Computed values

Q: What does scalar-relativistic LDA give for a free pair of neutral technetium and iridium atoms (lowest-lying state found, measured from the free-atom dissociation limit) (remark: not checked against measurements; lacks spin-orbit coupling, which matters here)?
A: The V(r = 1.8 Å) is -4.046 eV and the V(r = 2 Å) is -5.931 eV.

Task: estimate the scalar-relativistic ωB97M-V result for a free pair of neutral nickel and indium atoms (lowest-lying state found, measured from the free-atom dissociation limit) (remark: not checked against measurements).
Answer: V(r = 0.7 Å) 627.9 eV, V(r = 0.8 Å) 382.4 eV, V(r = 0.9 Å) 241.1 eV, V(r = 1 Å) 153.9 eV, V(r = 1.1 Å) 98.40 eV and V(r = 1.2 Å) 62.51 eV

Task: estimate the scalar-relativistic ωB97M-V result for a free pair of neutral yttrium and tin atoms (lowest-lying state found, measured from the free-atom dissociation limit) (remark: not checked against measurements).
Answer: V(r = 0.3 Å) 11408.5 eV, V(r = 0.35 Å) 7836.9 eV, V(r = 0.4 Å) 5418.6 eV, V(r = 0.45 Å) 3845.6 eV, V(r = 0.5 Å) 2827.3 eV and V(r = 0.6 Å) 1636.2 eV

Task: estimate the scalar-relativistic ωB97M-V result for a free pair of neutral aluminum and titanium atoms (lowest-lying state found, measured from the free-atom dissociation limit) (remark: not checked against measurements).
Answer: V(r = 1.6 Å) 5.773 eV, V(r = 1.8 Å) 2.548 eV, V(r = 2 Å) 0.637 eV and V(r = 2.2 Å) -0.357 eV

Task: estimate the scalar-relativistic PBE0 result for a free pair of neutral zinc and bismuth atoms (lowest-lying state found, measured from the free-atom dissociation limit) (remark: not checked against measurements; lacks spin-orbit coupling, which matters here).
Answer: V(r = 1.1 Å) 131.9 eV, V(r = 1.2 Å) 83.92 eV, V(r = 1.3 Å) 53.91 eV, V(r = 1.4 Å) 34.97 eV, V(r = 1.5 Å) 22.80 eV and V(r = 1.6 Å) 14.87 eV

Task: estimate the scalar-relativistic ωB97M-V result for a free pair of neutral neon and mercury atoms (lowest-lying state found, measured from the free-atom dissociation limit) (remark: not checked against measurements).
Answer: V(r = 0.25 Å) 7691.9 eV, V(r = 0.3 Å) 4936.0 eV, V(r = 0.35 Å) 3324.9 eV, V(r = 0.4 Å) 2330.8 eV, V(r = 0.45 Å) 1676.6 eV and V(r = 0.5 Å) 1225.7 eV

Q: What does scalar-relativistic ωB97M-V give for a free pair of neutral chromium and iridium atoms (lowest-lying state found, measured from the free-atom dissociation limit) (remark: not checked against measurements; lacks spin-orbit coupling, which matters here)?
A: The V(r = 1 Å) is 136.0 eV, the V(r = 1.1 Å) is 80.58 eV, the V(r = 1.2 Å) is 46.88 eV, the V(r = 1.3 Å) is 26.47 eV, the V(r = 1.4 Å) is 14.34 eV and the V(r = 1.5 Å) is 7.243 eV.

Q: What does scalar-relativistic CCSD(T) give for a free pair of neutral niobium and iodine atoms (lowest-lying state found, measured from the free-atom dissociation limit) (remark: not checked against measurements)?
A: The V(r = 2.4 Å) is -3.007 eV.

Task: estimate the scalar-relativistic r2SCAN result for a free pair of neutral lithium and technetium atoms (lowest-lying state found, measured from the free-atom dissociation limit) (remark: not checked against measurements).
Answer: V(r = 0.1 Å) 8805.9 eV, V(r = 0.125 Å) 6073.4 eV, V(r = 0.15 Å) 4393.6 eV, V(r = 0.2 Å) 2567.2 eV, V(r = 0.25 Å) 1667.7 eV and V(r = 0.3 Å) 1142.8 eV

Task: estimate the scalar-relativistic LDA result for a free pair of neutral germanium and krypton atoms (lowest-lying state found, measured from the free-atom dissociation limit) (remark: not checked against measurements).
Answer: V(r = 1.2 Å) 60.77 eV, V(r = 1.3 Å) 40.93 eV, V(r = 1.4 Å) 27.54 eV, V(r = 1.5 Å) 18.48 eV, V(r = 1.6 Å) 12.35 eV and V(r = 1.8 Å) 5.385 eV

Q: What does scalar-relativistic PBE0 give for an isolated pair of neutral O and Mo atoms (lowest electronic state found, relative to the separate atoms) (remark: not checked against measurements)?
A: The V(r = 0.45 Å) is 922.2 eV, the V(r = 0.5 Å) is 685.3 eV, the V(r = 0.6 Å) is 385.6 eV, the V(r = 0.7 Å) is 213.1 eV, the V(r = 0.8 Å) is 117.0 eV and the V(r = 0.9 Å) is 63.88 eV.

Q: What does scalar-relativistic r2SCAN give for a free pair of neutral boron and copper atoms (lowest-lying state found, measured from the free-atom dissociation limit) (remark: not checked against measurements)?
A: The V(r = 0.35 Å) is 816.4 eV, the V(r = 0.4 Å) is 586.3 eV, the V(r = 0.45 Å) is 428.6 eV, the V(r = 0.5 Å) is 314.5 eV, the V(r = 0.6 Å) is 169.3 eV and the V(r = 0.7 Å) is 92.51 eV.